First-principles data

| compound | case | theory | remark | result |
|---|---|---|---|---|
| interstitial Cu near the interface of SiO2 on Si(001) (model 2) | 2.7 Å into the Si from interface 1, bonded to 1 O + 6 Si at charge +1, bonded to 1 O + 1 Si at charge -1 | HSE06 hybrid DFT | one site in one model; shallow levels aren't counted; includes a wider rearrangement of the stack; its depth differs with its charge | stable charge with the Fermi level at the VBM of Si 1 e; stable charge with the Fermi level at the CBM of Si -1 e |
| bare rutile GeO2(110) | ordered monolayer of the amine C18H39N (R-NH2 → RNH2*, R = octadecyl), 3.74 molecules per nm², 2 per cell | BEEF-vdW on rev-vdW-DF2 geometries | not checked against measurements; sensitive to the slab's thickness | reaction energy per molecule (from the uncoated surface and the gas, negative if favourable) -2.32 eV |
| diamond-cubic Ge | vacancy-vacancy pair (Va(Ge)–Va(Ge)), total magnetic moment 2 μB for q = -2 and 1 μB for q = -3 | HISS | the spin is unsure; a lower electronic state was found; such values missed their lab check | vertical emission energy if radiative (electron capture at charge -2) 0.22 eV; vertical photoionization energy (electron release from charge -3) 0.45 eV; vertical emission energy if radiative (hole capture at charge -3) 0.62 eV; vertical photoionization energy (hole release from charge -2) 0.84 eV |
| a-InZnO (In:Zn = 5:1) | O atom (bonded to 3 In at 2.08 to 2.14 Å), sample 5, generated by quenching, no defect introduced | LAK on r2SCAN geometries | such values missed their lab check; a learned potential made the glass; the sign means little, as η is near 1 | quadrupole coupling C_Q of ¹⁷O 3.94 MHz |
| SiO2 film on (11-20)-oriented 4H-SiC | C atom (bonded to 3 Si at 1.77 to 1.78 Å; 2.1 Å from the defect's centre; 5.5 Å into the 4H-SiC from the interface) at a Si vacancy (charge -3; spin moment 1 μB; 3.8 Å into the 4H-SiC from the interface) in a stack | HSE06 hybrid DFT | one small model of the interface | intrinsic-atomic-orbital (IAO) charge of C (ground state) -1.19 e |
| reaction Ni(CH3N(CH3)CH2C(CH3)O)(dmap)* → Ni(dmap)* + CH3N(CH3)CH2C(CH3)O* on Ni/Si-terminated NiSi(010) (axes b < a < c) | dmap: 1-dimethylamino-2-propoxide | harmonic transition-state theory on rev-vdW-DF2 | this method missed its lab check on barriers; the saddle has no imaginary mode on a rigid slab; the surface itself rearranges; an earlier saddle may be higher | log10 of the forward rate constant in s⁻¹ (200 °C) 9.9; log10 of the forward rate constant in s⁻¹ (300 °C) 10.6; log10 of the forward rate constant in s⁻¹ (400 °C) 11.1; log10 of the backward rate constant in s⁻¹ (300 °C, per site at unit coverages) -7.7 |
| a-InGaO (In:Ga = 3:1) | Ga atom (bonded to 4 O; 3.53 Å from the defect) at interstitial H (charge +1; as a hydroxyl; nearest metals Ga at 2.2 Å, In at 2.6 Å, In at 2.6 Å, In at 2.7 Å and In at 2.7 Å) | r2SCAN meta-GGA | not checked against measurements; a learned potential made the glass; without the cell's charged background, about 0.2 eV higher per unit of positive charge; with the core hole its sign may differ | initial-state Ga 1s binding-energy shift (relative to its element's mean in the defect-free film) 0.20 eV; initial-state Ga 1s binding-energy shift (relative to the same atom without the defect) 0.08 eV |
| H interstitial in 4:1:1 (In:Sn:Zn) amorphous In-Sn-Zn oxide | site-averaged, E_F at the CBM, relative to ½H2 | HSE06 hybrid DFT | a learned potential made the glass; not checked against measurements | formation energy (charge +1) -1.18 eV; formation energy (charge -1, counting only the hydride at -1) 1.57 eV |
| gas-phase dissociative electron attachment e⁻ + BH(iPr)2 → BH(iPr)⁻ + iPr | - | ωB97M-V//ωB97X-D3(BJ) | not checked against measurements; a ground state's spin is unsure | thermochemical threshold energy at 0 K 3.96 eV |
| bare AlN(10-10) | O atom (bonded to C, and to Al of the surface; O-C 1.21 Å, O-surface Al 1.87 Å; one of 2 alike) of intact adsorbed Mo(CO)6, coverage 1.08 per nm² | r2SCAN ΔSCF on r2SCAN+rVV10 geometries | its lab check passed, but had no case like this; a bond of the surface opens | core-level O 1s binding energy (from the vacuum level of the adsorbate-free surface, calibrated to one measured line) 538.05 eV |
| amorphous HfO2 with 6.7 OH/nm² | loss peak (mostly the O-H stretch of OH bonded to two Hf) in the infrared difference spectrum (after less before, reacting groups only, field normal to the surface, 20 cm-1 line width) of the step O-H* + HfCl4 → O-HfCl3* + HCl, cell area 1.2 nm² | r2SCAN+rVV10 | not checked against measurements; one small patch, and a learned potential made the glass; the product may have lower forms | infrared intensity lost (per cell, as that of one line of the same height) 45 km/mol |
| a-InGaO (In:Ga = 2:1) | O atom (bonded to 3 In and 1 Ga; 3.70 Å from the defect) at interstitial H (charge -1; as H on metal; nearest metals In at 1.8 Å, Ga at 2.5 Å, Ga at 2.8 Å, Ga at 2.9 Å and Ga at 3.0 Å) | HSE06 on r2SCAN geometries | such values missed their lab check; a learned potential made the glass; usually not the lowest form at this charge; includes a lasting rearrangement of the glass | quadrupole coupling C_Q of ¹⁷O 1.34 MHz |